DFT results

ZrZnGa (F-43m), on the lattice of ZrCuGa by PBEsol → resistivity at 300 K 58.5 μΩ cm